r²SCAN+rVV10 predicts that the etch step (*GeF)(*Si)2SiF + HF(g) → (*Si)2SiF2 + *GeHF (HF breaking the Si-Ge dimer bond) on dimerized Si0.5Ge0.5(100)-(2×1) with all dimer atoms singly capped by fluorine (at the Si that starts bonded to F at 1.60, Si at 2.35, Si at 2.36 and Ge at 2.47 Å, whose 2.47 Å bond breaks, 1.22 nm² cell) (remark: one random arrangement of the alloy) has a ZPE correction to the activation energy from the adsorbed state of -0.08 eV, a change in zero-point energy from the separated reactants to the transition state of 0.00 eV, a ZPE correction to the reactant adsorption energy of 0.08 eV and a ZPE correction to the reaction energy (separated reactants → product) of 0.04 eV. rev-vdW-DF2//r²SCAN+rVV10 predicts that AlCl3 adsorbed on a full inhibitor layer of butanethiol (bound by BuSH → C4H9S* + ½ H2; 6.1 per nm²) on Cu(111) (clean surface) (1.48 nm² cell) (remark: not checked against measurements) has an adsorption energy of the intact molecule, negative when bound of -0.38 eV. a collision-limit estimate on CCSD(T)//PBE0-D3(BJ) with Lindemann falloff gives the gas-phase reaction MoO2(acac)2 → MoO2(acac) + acac (acac: acetylacetonate) (remark: not checked against measurements) an upper bound on the rate constant as log10(k/s⁻¹), 300 °C, 100 Pa N2 of -7.8. r²SCAN+rVV10 gives wurtzite Al0.83Sc0.17N with 12.5% In on the cation sublattice (stress-free, one quasi-random Al34Sc8In6N48 cell) an effective coordination number of N of 3.8 and an average bond length l_av of N of 1.939 Å. DD-PBE0 on HSE06 geometries gives Ge on Al's site next to a vacancy of Al in α-Al2O3 (space group R-3c) (charge -1, spin 1/2, about C1 symmetry, nucleus: Ge with 6 O at 1.84 to 1.95 Å, part of the defect, 5.46 Å from the atom with the most spin) (remark: the isotropic part lacks core polarization) a ⁷³Ge Fermi contact hyperfine interaction of 0.11 MHz and a b(⁷³Ge) (hyperfine tensor with A∥ = a + 2b) of -0.02 MHz. r²SCAN on HSE06 geometries gives the (Al_Ga + Zn_Ga) complex in Ga1 In1 O4 Zn1 (space group P2/m, No. 10) (Ga and Zn ordered in rows, charge 0, spin 1/2, about Cs symmetry, nucleus: Al with 5 O at 1.81 to 1.93 Å, part of the defect, 1.84 Å from the atom with the most spin) an e²qQ/h of ²⁷Al of 4.10 MHz and a spin density integrated over the atom's Voronoi cell of -0.010 electrons. r²SCAN+rVV10 predicts that AlCl3 on the fluorinated rutile SnO2(110) surface carrying 4.7 terminal and 4.7 bridging F atoms per nm² (coverage 0.78 per nm², intact) (remark: the gap nearly closes, so it's sensitive to the cell and method; at best metastable, as a reacted form is lower in r2SCAN+rVV10) has a Bader net charge on the adsorbed molecule or its fragments of 0.13 e and a vacuum level shift upon adsorption of 0.57 eV. ωB97M-V//r²SCAN+rVV10 predicts that the reaction O-Sn(NMe2)3* + H → O-Sn(NMe2)2(NMeCH2)* + H2 (hydrogen abstraction by a radical; following O-H* + Sn(NMe2)4 → O-Sn(NMe2)3* + HNMe2; the grafted Sn is bonded to one O of the surface) on hydroxylated α-cristobalite SiO2(101) with 4.9 single silanols per nm² (1.63 nm² cell) (remark: not checked against measurements) has an E_ads of the unreacted molecule (negative = bound) of 0.18 eV, an energy change on going from the separated reactants to the separated products of -0.53 eV, an energy change from separated reactants to products still adsorbed on the surface of -0.57 eV and an E_des (product) of 0.04 eV. optB88-vdW//r²SCAN+rVV10 predicts that the reaction N-H* + Ru(acac)3 → N-Ru(acac)2* + Hacac (Ru(acac)3 = tris(acetylacetonato)ruthenium) at a full inhibitor layer of acetic acid (bound by AcOH + NH2* → C2H3O2* + NH3; 4.3 per nm²) on a-Si3N4 with 4.3 NH2/nm² and 4.3 NH/nm² (1.16 nm² cell) (remark: not checked against measurements; from a constrained structure, not a true saddle; its edge-sharing tetrahedra may be unusually reactive; one patch of a glass that a learned potential made; the slab has a lower form) has an apparent barrier (transition state vs. separated reactants) of 2.56 eV and an E_TS(inhibited) − E_TS(uninhibited), each at its best site of 2.42 eV. harmonic transition-state theory on optB88-vdW//rev-vdW-DF2 gives the splitting of surface-bound Mo(N(CH3)2)4 into the adsorbates Mo(CH3NCH2)(N(CH3)2)3 and H on the (110) face of molybdenum carrying 14.3 preadsorbed silicon atoms per nm² (1.75 nm² cell) (remark: the same calculation in rev-vdW-DF2 missed its lab check on clean surfaces' barriers; an adsorbed state may be short-lived; the surface itself rearranges) a log10 of the reverse rate constant in s⁻¹ at 300 °C, per site at unit coverages of -0.2. B2GP-PLYP-D3(BJ)//ωB97X-D3(BJ) predicts that the gas-phase electron-impact dissociative ionization IrH(CO) + e⁻ → H⁺ + Ir(CO) + 2e⁻ (remark: not checked against measurements; includes a large, rough spin-orbit shift) has a thermodynamic threshold (T = 0 K) of 16.28 eV. r²SCAN + harmonic transition-state theory predicts that H migration by the interstitial mechanism in Ta2C (space group P-3m1) (no tunneling, in the fastest direction, within the (001) plane, under 1 bar of H2, as if the solution stayed dilute and no compound formed) (remark: not checked against measurements) has a log10 permeability in atoms/(m·s) at 400 °C of 16.7 and a log10 permeability in atoms/(m·s) at 800 °C of 17.6.